DFT results

beta-TeI (C2/m)
functional: r2SCAN+rVV10 with independent particles and G0W0's gap
electronic contribution to the relative permittivity at the independent-particle level: 11.43
polarization anisotropy of the absorption onset: 0.10 eV
theoretical maximum solar cell efficiency for a film 500 nm thick: 19.8 %
lab value: TeI (α, P-1): electronic permittivity = 12

antiferroelectric NaCN (Pmmn), gap: HSE06, wavelength: 589, thickness: 500
functional: r2SCAN with independent particles and HSE06's gap
electronic contribution to the relative permittivity at the independent-particle level: 2.34

LiBaSb (P63/mmc)
functional: r2SCAN+rVV10 with independent particles and HSE06's gap
electronic contribution to the relative permittivity at the independent-particle level: 8.49
polarization anisotropy of the absorption onset: 0.52 eV
theoretical maximum solar cell efficiency for a film 500 nm thick: 25.4 %
absorption coefficient at 589 nm: 13.02 per μm

CsBr2Cl (Pmc21)
functional: r2SCAN+rVV10 with independent particles and HSE06's gap
electronic contribution to the relative permittivity at the independent-particle level: 4.17
Abbe value: 7.1
polarization anisotropy of the absorption onset: 3.76 eV
absorption coefficient at 589 nm: 0.00 per μm